compound, symmetry, system, theory, remark, result
LaInSeTe, R3m, -, GGA-PBE, without LO-TO splitting, highest phonon wavenumber at q = 0 (without LO–TO splitting) 145 1/cm
ZrNbSiGe, Pmm2, -, LDA, -, E_f -0.50 eV atom⁻¹
GaAl2Sb3, Imm2, -1% uniaxial strain along [010], MACE-MPA-0 (machine-learned potential), -, volume per atom 29.7 Å3/atom
Bi2RuFeO6, R3, -, HSE03, doubtful, maximum local spin moment 4.125 μB